Task: estimate the transition-state theory on optB88-vdW//r2SCAN+rVV10 result for the reaction O-H* + Ru(PhEt)(Et-chd) → O-Ru(PhEt)(Et-chd·H)* (Ru(PhEt)(Et-chd) = (1-ethyl-1,4-cyclohexadiene)(ethylbenzene)ruthenium) at a full inhibitor layer of trimethoxy(propyl)silane (bound by Si(nPr)(OMe)3 + H* → SiC5H13O2* + CH4O; 2.8 per nm²) on amorphous SiO2 with 4.1 OH per nm² (1.45 nm² cell, gas at 10 Pa) (remark: not checked against measurements; a structure isn't fully relaxed; crowded by its periodic images; from a constrained structure, not a true saddle; one patch of a glass that a learned potential made; the slab has a lower form; with estimated vibrations).
Answer: log10 k_fwd (k_fwd in s⁻¹, adsorbed reactant) at 250 °C -47.9